Within RPBE ΔSCF on r²SCAN+rVV10 geometries, an F atom (bonded to C; F-C 1.30 Å) of intact adsorbed hexafluorobutadiene on pristine C54 TiSi2(001) (adsorbate coverage of 0.64 per nm²) (remark: not checked against measurements; the thin slab distorts; the surface is metastable, as it has a lower form; at best metastable, as a reacted form is lower; a charge-transfer final state, so the main line may lie higher) is found to have a core-level shift (CLS) of F 1s, after addition of the surface's pre-adsorption work function, with respect to F bonded to C and 1.31 Å from its heavy neighbour in the free C4F6 molecule of -1.95 eV.